DFT results

Q: What does HSE06 on r²SCAN+rVV10 geometries give for tetragonal (P42/nmc) Hf0.5Zr0.5O2 with Ba on 3.12% of the cation sites and compensating vacancies on 1.56% of the O sites (clamped to the polar phase's (111) plane at +1% biaxial strain, in its own lowest orientation, one quasi-random Zr16Hf15BaO63 cell) (remark: not checked against measurements; the tetragonal cell is distorted, and is tetragonal only on average)?
A: The ΔE_HOMO relative to the polar Pca2_1 film, aligned at the anions is 0.02 eV and the ΔE_CBM vs polar Pca21 film (anion alignment) is 0.02 eV.